Simulation summary

According to rev-vdW-DF2, Ge-substituted Al3Ta(110) (Al-terminated, one Al → Ge, site depth 1.1 Å) (remark: this method missed its lab check on pure metals) has a substitution energy (Ge taken from solid Ge, Al returned to solid Al) of 0.22 eV and a segregation energy (from the like site 4.0 Å deep, negative if this site is favored) of -0.18 eV.
According to r2SCAN+rVV10, wurtzite AlN with Y on 16.7% of the cation sites ((0001) film at -1% biaxial strain, one quasi-random Al40Y8N48 cell) (remark: not checked against measurements) has a lattice constant a of 3.192 Å and a lattice constant c of 5.116 Å.
According to DFT-HSE06, La on Si's site in β-Si3N4 (P63/m) (remark: this charge state isn't settled) has a distance from the La atom to its nearest neighbour, N (charge +1) of 2.32 Å, a displacement of the La atom from the lattice site (charge +1) of 2.22 Å, a distance from the La atom to its nearest neighbour, N (charge 0) of 2.29 Å, a displacement of the La atom from the lattice site (charge 0) of 2.21 Å, a distance from the La atom to its nearest neighbour, N (charge -1) of 2.28 Å and a displacement of the La atom from the lattice site (charge -1) of 2.20 Å.
At the CCSD(T)//ωB97X-D3(BJ) level, the gas-phase dissociation TiCl3(OH) → TiCl2(OH) + Cl (remark: not checked against measurements; some of this molecule's thresholds have a large triples correction) shows a bond dissociation energy at 0 K of 3.99 eV.
According to HISS, one extra H2O molecule (intact or dissociated into two OH groups) in amorphous In-Ga-Zn-O (In:Ga:Zn = 3:1:1) (at a site beside a void where it rests at charge 0 as two hydroxyls, with O bonded to Ga at 1.89 Å, In at 2.23 Å, and O bonded to Ga at 1.97 Å, In at 2.23 Å, Fermi level at the conduction band minimum, against water vapour) (remark: a learned potential made the glass; not checked against measurements, and a related check on crystals missed; without dispersion; one site in one model) has a formation energy (charge 0) of -0.89 eV.
At the rev-vdW-DF2 level, Mo(CH3C(CH2)(CH3)N)((CH3)3CN) adsorbed on Mo(111) shows a net Bader charge on the adsorbate of -1.64 e, a work function change on adsorption (one adsorbate per 1.55 nm²) of -0.61 eV and a highest harmonic wavenumber of the adsorbate of 3005 cm-1.
At the transition-state theory on optB88-vdW//r2SCAN+rVV10 level, WCl5 adsorbed on a full inhibitor layer of acetic acid (bound by AcOH + OH* → C2H3O2* + H2O; 3.4 per nm²), less one molecule per cell, on amorphous SiO2 with 4.1 OH per nm² (1.45 nm² cell) (remark: not checked against measurements; one patch of a glass that a learned potential made; the slab has a lower form; with estimated vibrations) shows a Arrhenius activation energy of molecular desorption (400 °C) of 1.28 eV, a log10 of the rate constant of molecular desorption in s⁻¹ (250 °C) of 5.5, a log10 of the rate constant of molecular desorption in s⁻¹ (400 °C) of 8.3 and a log10 of the rate constant of molecular desorption in s⁻¹ (550 °C) of 10.0.
According to optB88-vdW//r2SCAN+rVV10, the reaction C5H7O2* + H* → Hacac at a full inhibitor layer of acetylacetone (enol) (bound by Hacac + OH* → C5H7O2* + H2O; 3.0 per nm²) on hydroxylated (-111) surface of monoclinic ZrO2, with 4.5 bridging OH groups per nm² (1.33 nm² supercell) (remark: r2SCAN+rVV10 missed its lab check on layers' densities and losses; a higher saddle may lie on the way; from a constrained structure, not a true saddle) has an activation barrier of 2.65 eV.
According to optB88-vdW//rev-vdW-DF2, the reaction Ru(tmm)(CO)3* → Ru(tmm)(CO)2* + CO* on Ru(0001) precovered with 5.0 O per nm² (1.59 nm² cell, tmm: trimethylenemethane) (remark: the same calculation in rev-vdW-DF2 missed its lab check on clean surfaces' barriers) has an activation barrier from the adsorbed reactant of 0.11 eV and an energy of the transition state relative to the gas-phase reactant of -2.27 eV.
According to DFT-HSE06, wz-Ga0.75Sc0.25N with a cation-site Y concentration of 2.08% (cell and ions relaxed to zero stress, one Ga35Sc12YN48 SQS cell, single ferroelectric domain) (remark: not checked against measurements) has an elastic constant C11 of 299 GPa, an elastic constant C12 of 137 GPa, an elastic constant C13 of 118 GPa, an elastic constant C33 of 262 GPa and an elastic constant C44 of 82 GPa.
According to DFT-r2SCAN, an O atom (bonded to 3 In; 3.83 Å from the defect) at interstitial H (charge -1; as H on metal; nearest metals Zn at 1.7 Å, In at 2.1 Å, Ga at 2.2 Å, In at 3.2 Å and In at 3.7 Å) in amorphous phase of In-Ga-Zn-O with 4:1:1 cation stoichiometry (remark: such values missed their lab check; a learned potential made the glass; usually not the lowest form at this charge; includes a lasting rearrangement of the glass) has a quadrupole coupling C_Q of ¹⁷O of 5.55 MHz and a field-gradient asymmetry η of 0.58.
At the r2SCAN ΔSCF level, an interstitial Nb atom in silicon-I (charge -1, atom: Si with 4 Si at 2.34 to 2.42 Å and 1 Nb at 2.77 Å, 2.8 Å from the defect) (remark: such values missed their lab check; one k-point can split like atoms by about 0.3 eV; the frozen core may make Si's shifts 10 to 20% too large) shows a core-level Si 2p binding-energy shift (relative to the perfect crystal) of -0.37 eV, an initial-state part of the Si 2p shift (relative to the perfect crystal) of -0.25 eV and a final-state (screening) part of the Si 2p shift (relative to the perfect crystal) of -0.12 eV.
At the r2SCAN+rVV10 level, the reaction N2H4(g) → N2H3* + H* (dissociative adsorption; N2H3 goes to the Ga atom and H to the N atom) at two bonded surface atoms (bare Ga and bare N) on pristine GaN(11-20) (1.14 nm² supercell) (remark: this method missed its lab check on barriers) shows an activation barrier (from the adsorbed state) of 1.68 eV, a transition-state energy (relative to the separated reactants) of -0.47 eV and a reverse barrier of 1.65 eV.
At the PBEsol on r2SCAN+rVV10 geometries level, a short-circuited ZrB2(0001)/Al0.67Sc0.33N(0001)/ZrB2(0001) capacitor with a wurtzite film and B-terminated electrodes (8 cation layers thick, ordered alloy with zigzag minority-cation chains, AlB2-type ZrB2 strained to match the film, abrupt interfaces, single domain) (remark: the same calculation in HSE06 missed its lab check) shows an electron barrier (interface that the polarization points away from) of 0.99 eV, an electron barrier (interface that the polarization points toward) of 2.02 eV, a hole barrier (interface that the polarization points away from) of 2.03 eV and a hole barrier (interface that the polarization points toward) of 1.01 eV.
According to rev-vdW-DF2, SiCl3I adsorbed on Si-terminated TiSi(210) (axes b < c < a) (remark: this method missed its lab check) has an adsorption energy (negative if bound) of -0.85 eV and a formation energy (against HCl(g), SiH4(g), HI(g) and H2(g)) of -3.84 eV.
According to r2SCAN+rVV10, Ge on Sn's site beside a vacancy of S in free-standing monolayer 1T-SnS2 (remark: such values missed their lab check) has a transition level above valence band (0/-1) of 2.18 eV, a transition level below conduction band (0/-1) of -0.23 eV, a transition level relative to the vacuum level (0/-1) of -4.93 eV, a transition level above valence band (-1/-2) of 2.60 eV, a transition level below conduction band (-1/-2) of -0.65 eV and a transition level relative to the vacuum level (-1/-2) of -4.51 eV.
According to PBEsol + dilute-defect thermodynamics, Al on Au's site in AuAl (P21/m) (the 2e Au site whose nearest neighbor is Al at 2.61 Å, cell with β = 92°) (remark: not checked against measurements) has an effective formation energy at low temperature (stoichiometric crystal) of 0.98 eV.
According to rev-vdW-DF2, the dissociation of adsorbed SiI2N(CH3)2 into adsorbed N(CH3)2 and SiI2 on the Si-terminated (112) surface of tetragonal WSi2 has a N-Si distance in the transition state (breaking bond) of 2.59 Å, a magnitude of the transition state's imaginary frequency (rigid slab) of 44 cm-1, a net Bader charge on the adsorbate in the transition state of -0.66 e and a zero-point correction to the forward barrier of -0.04 eV.
According to DFT-r2SCAN, Al-doped polar orthorhombic (Pca2_1) HfO2 with Al on 6.25% of cation sites, compensating vacancies on 1.56% and uncompensated vacancies on 1.56% of the O sites (cell and ions relaxed to zero stress, single Hf30Al2O62 SQS cell, single-domain state, 1 along the long axis, 3 along P measured from the fluorite phase) (remark: not checked against measurements) has a piezoelectric constant d33 of -2.3 pm/V, a piezoelectric constant d31 of -6.5 pm/V, a piezoelectric constant d32 of -0.9 pm/V, a piezoelectric constant d15 of -9.5 pm/V, a piezoelectric constant d24 of 10.2 pm/V and a piezoelectric constant d33,f of a clamped film (along c) of -4.01 pm/V.
At the r2SCAN-D4//ωB97X-D3(BJ) level, the gas-phase dedimerization of (LiF)2 to 2 LiF (remark: not checked against measurements) shows a bond dissociation energy at 0 K of 2.60 eV.
According to DFT-r2SCAN, Ge (Fd-3m) with Bi on 3.12% of the Ge sites (1.4×10²¹ cm⁻³) (periodic array of neutral dopants, at the undoped r2SCAN lattice, no spin-orbit coupling, conduction band edge taken at L) (remark: the same calculation in HSE06 missed its lab check; the band edge that is followed isn't the host's outermost in this method) has a calculated change in the band gap on doping (between the host-like band edges) of -0.056 eV.
According to CCSD(T)//PBE0-D3(BJ), the gas-phase reaction AsH3 + NH3 → AsH2(NH2) + H2 (remark: not checked against measurements; the barrier from the reactants' complex may be much higher) has an activation enthalpy at 298 K (one step, from separated reactants) of 253.4 kJ/mol.
At the DFT-HSE06 level, a vacancy on the Ti sublattice in rutile titanium dioxide (charge -3, spin 1/2, about C1 symmetry, nucleus: O with 3 Ti at 1.89 to 2.06 Å, 2.83 Å from the atom with the most spin) (remark: this charge is never the stable one) shows a principal ¹⁷O hyperfine value (smallest in size) of -0.06 MHz, a principal ¹⁷O hyperfine value (middle in size) of -0.17 MHz, a principal ¹⁷O hyperfine value (largest in size) of -11.9 MHz and a core-polarization part of the isotropic ¹⁷O hyperfine coupling of 3.15 MHz.
According to r2SCAN+rVV10, perovskite SrTiO3 with 1 Zn for Ti and 2 Nb for Ti in 8 formula units (lowest arrangement found, stress-free, space group P1, pseudocubic axes a ≤ b ≤ c) (remark: not checked against measurements; functionals give different space groups) has a lattice constant a of 3.915 Å, a lattice constant b of 3.915 Å, a lattice constant c of 3.972 Å, a volume per formula unit of 60.89 Å³ and a mean bond angle at the anions that join octahedra of 170.1 degrees.
According to r2SCAN+rVV10, a Hf atom (in Cl2Hf; bonded to 2 Cl, and to 4 O of the surface) of the adsorbed product of the step O-H* + O-HfCl3* → (O)2HfCl2* + HCl (earlier: HfCl4 binds at O-H and loses Cl as HCl) on hydroxylated α-Al2O3(0001) (15.3 bridging OH/nm²) (surface concentration Γ = 0.73 nm⁻²) (remark: the product may have lower forms) has a shortest bond length Hf-Cl of 2.41 Å, a longest bond length Hf-Cl of 2.52 Å, a shortest bond length Hf-O (to the surface) of 1.90 Å, a longest bond length Hf-O (to the surface) of 2.59 Å and a height above the adsorbate-free surface's top heavy atom of 1.1 Å.
According to transition-state theory on r2SCAN-D4//PBE0-D3(BJ), the gas-phase reaction AlH2(NEt2) → AlH + HNEt2 (remark: not checked against measurements; the program warned about an electronic state) has a log10 of the high-pressure rate constant in s⁻¹ (200 °C) of -15.3, a log10 of the high-pressure rate constant in s⁻¹ (300 °C) of -10.3 and a log10 of the high-pressure rate constant in s⁻¹ (400 °C) of -6.7.
At the HSE06 on r2SCAN geometries level, a Zn atom (bonded to 4 O; to 5 O without the defect; 3.89 Å from the defect) at an O vacancy holding one H (charge +1; as H on metal; the missing O was bonded to 1 In and 2 Zn; nearest metals Zn at 2.0 Å, Zn at 2.2 Å, In at 2.5 Å, Zn at 3.0 Å and In at 3.1 Å) in amorphous phase of In-Ga-Zn-O with 2:1:3 cation stoichiometry (remark: such values missed their lab check; a learned potential made the glass) shows a quadrupole coupling C_Q of ⁶⁷Zn of -17.8 MHz.
At the DFT-r2SCAN level, an In atom (bonded to 6 O; 3.46 Å from the defect) at interstitial H (charge +1; as a hydroxyl; nearest metals Ga at 2.6 Å, In at 2.6 Å, Ga at 2.7 Å, In at 2.8 Å and In at 3.0 Å) in amorphous phase of In-Ga-Zn-O with 2:3:1 cation stoichiometry (remark: not checked against measurements; a learned potential made the glass; without the cell's charged background, about 0.2 eV higher per unit of positive charge; with the core hole its sign may differ) shows an initial-state In 1s binding-energy shift (relative to its element's mean in the defect-free film) of -0.15 eV and an initial-state In 1s binding-energy shift (relative to the same atom without the defect) of 0.19 eV.
According to scalar-relativistic PBE0, a single gas-phase pair of neutral Co and Cs atoms (lowest-lying state found, classical elastic scattering, repulsive part of the interaction, vs. relative kinetic energy) (remark: not checked against measurements) has a momentum-transfer cross section (at 100 eV) of 4.24 Å², a momentum-transfer cross section (at 300 eV) of 2.74 Å², a momentum-transfer cross section (at 1000 eV) of 1.54 Å² and a momentum-transfer cross section (at 3000 eV) of 0.814 Å².
According to DFT-HSE06, a vacancy on the Ga sublattice in beta-gallium oxide (charge -2, spin 1/2, on the Ga site with 4 O at a mean 1.84 Å, about Cs symmetry, nucleus: Ga with 6 O at 1.87 to 2.21 Å, part of the defect, 6.55 Å from the atom with the most spin) (remark: the state is in doubt; the isotropic part lacks core polarization) has a principal ⁶⁹Ga hyperfine value (smallest in size) of -0.43 MHz, a principal ⁶⁹Ga hyperfine value (middle in size) of -0.63 MHz and a principal ⁶⁹Ga hyperfine value (largest in size) of -0.68 MHz.
At the r2SCAN ΔSCF level, an O atom (of a hydroxyl; neighbours Zn at 1.99 Å (which has 4 O), Zn at 2.04 Å (6 O), In at 2.15 Å (6 O); H at 1.007 Å; 1.01 Å from the defect) at interstitial H (charge +1; as a hydroxyl; nearest metals Zn at 2.3 Å, Zn at 2.3 Å, Zn at 2.6 Å, Zn at 2.6 Å and In at 2.8 Å) in amorphous InGaZnO4 (remark: a learned potential made the glass; without the cell's charged background, about 0.2 eV higher per unit of positive charge) shows a core-level O 1s binding-energy shift (relative to its element's mean in the defect-free film) of 0.83 eV.
At the ωB97M-V//ωB97X-D3(BJ) level, the gas-phase electron-impact dissociative ionization InCl(OH) + e⁻ → OH⁺ + InCl + 2e⁻ (remark: not checked against measurements) shows a thermochemical threshold energy at 0 K of 14.59 eV.